{"compound": "bare Mo(110)", "system": "reaction Mo(NMe2)4 → C8H23MoN4* + H* (by C-H scission; Mo(NMe2)4 = tetrakis(dimethylamido)molybdenum) at a full inhibitor layer of bis(dimethylamino)dimethylsilane (bound by SiMe2(NMe2)2 → SiC6H17N2* + ½ H2; 2.0 per nm²), 1.54 nm² cell, gas at 10 Pa", "method": "transition-state theory on r²SCAN+rVV10", "remark": "not checked against measurements; a product has no bond to the surface, and might desorb; the inhibitors move aside, over an unknown barrier; with estimated vibrations", "log k_b (base 10, backward reaction, s⁻¹) at 250 °C": 1.9}
{"compound": "reaction [CH3][N]1[Si]2[N]([CH3])[C]12[CH3]* → cyclo[C(CH3)N(CH3)SiN(CH3)]* on Ru(10-11)", "method": "rev-vdW-DF2", "remark": "not checked against measurements; a bond is so stretched that an adsorbate may be little more than its pieces", "ΔE_rxn (species adsorbed separately) [eV]": 0.00}